Computed values

With r²SCAN, we obtain for monoclinic CsLiSnS2 in C2/m a mean distance from Cs to its 8 nearest neighbours of 3.754 Å.